compound & space group & system & method & result \\
\hline
Cu$_3$GeSe$_4$ & I$\bar{4}$2m, #121 & - & r²SCAN with the coupling to phonons & Sommerfeld constant from r2SCAN with any spin-orbit coupling correction included 13.52 mJ/(mol K²) \\
D023 hafnium trialuminide & - & - & Eliashberg theory (on r²SCAN's linear response, with PBEsol's spin-orbit correction) & Sommerfeld constant from r2SCAN with any spin-orbit coupling correction included 3.01 mJ/(mol K²); anisotropic Eliashberg T$_c$ (r2SCAN, with any spin-orbit correction) 0.0 K; r2SCAN electron-phonon coupling constant λ including any spin-orbit correction 0.23; r2SCAN superconducting transition temperature from isotropic Eliashberg theory including any spin-orbit correction 0.0 K; twice the first moment of the Eliashberg function α²F(ω) 176 meV²; r2SCAN logarithmically averaged phonon energy ħω_log, with the spin-orbit coupling correction if any 23.0 meV \\
Sc2MgZn3 & P4/mmm & spin-orbit: if heavy & r²SCAN with the coupling to phonons & Sommerfeld constant from r2SCAN with any spin-orbit coupling correction included 9.48 mJ/(mol K²) \\
BaNi$_2$P$_2$ (barium nickel phosphide) & I4/mmm, #139 & - & r²SCAN with the coupling to phonons & Sommerfeld constant from r2SCAN with any spin-orbit coupling correction included 12.74 mJ/(mol K²) \\
Ba$_2$GaSn$_3$ intermetallic & Cm, #8 & - & Eliashberg theory (on r²SCAN's linear response, with PBEsol's spin-orbit correction) & Sommerfeld constant from r2SCAN with any spin-orbit coupling correction included 9.87 mJ/(mol K²); anisotropic Eliashberg T$_c$ (r2SCAN, with any spin-orbit correction) 2.0 K; electron-phonon coupling constant 0.633; r2SCAN superconducting transition temperature from isotropic Eliashberg theory including any spin-orbit correction 1.8 K; relative spread of the superconducting gap over the Fermi surface (r2SCAN, with any SOC correction) 52 %; r2SCAN London penetration depth λ$_L$ in the clean limit, including any SOC correction 87 nm \\
ScAg$_5$ intermetallic & P$\bar{6}$2m, #189 & - & r²SCAN with the coupling to phonons & Sommerfeld constant from r2SCAN with any spin-orbit coupling correction included 13.64 mJ/(mol K²) \\
In3Te2S2 & C2/m & - & Eliashberg theory (on r²SCAN's linear response, with PBEsol's spin-orbit correction) & Sommerfeld constant from r2SCAN with any spin-orbit coupling correction included 8.79 mJ/(mol K²); anisotropic Eliashberg T$_c$ (r2SCAN, with any spin-orbit correction) 6.4 K; electron-phonon coupling constant 1.05; superconducting critical temperature T$_c$ from the isotropic Eliashberg equations 6.0 K; relative spread of the superconducting gap over the Fermi surface (r2SCAN, with any SOC correction) 56 %; r2SCAN London penetration depth λ$_L$ in the clean limit, including any SOC correction 88 nm \\
TiGa$_2$ intermetallic & I4$_1$/amd, #141 & - & r²SCAN with the coupling to phonons & Sommerfeld constant from r2SCAN with any spin-orbit coupling correction included 2.54 mJ/(mol K²) \\
Y$_5$GaS$_4$ (yttrium gallium sulfide) & I4/m, #87 & - & r²SCAN with the coupling to phonons & Sommerfeld constant from r2SCAN with any spin-orbit coupling correction included 8.83 mJ/(mol K²) \\
Y$_2$CuAl$_3$ intermetallic & R$\bar{3}$m, #166 & spin-orbit: if heavy & r²SCAN with the coupling to phonons & Sommerfeld constant from r2SCAN with any spin-orbit coupling correction included 10.85 mJ/(mol K²) \\
CaZnSn intermetallic & P6$_3$mc, #186 & - & Eliashberg theory (on r²SCAN's linear response, with PBEsol's spin-orbit correction) & Sommerfeld constant from r2SCAN with any spin-orbit coupling correction included 0.65 mJ/(mol K²); anisotropic Eliashberg T$_c$ (r2SCAN, with any spin-orbit correction) 0.0 K; electron-phonon coupling constant 0.09; superconducting critical temperature T$_c$ from the isotropic Eliashberg equations 0.0 K; λ⟨ω²⟩ (r2SCAN, with any SOC correction) 23 meV²; r2SCAN logarithmically averaged phonon energy ħω_log, with the spin-orbit coupling correction if any 12.7 meV \\
Sc$_3$Ni$_4$As$_4$ (scandium nickel arsenide) & Immm, #71 & - & r²SCAN with the coupling to phonons & Sommerfeld constant from r2SCAN with any spin-orbit coupling correction included 11.03 mJ/(mol K²) \\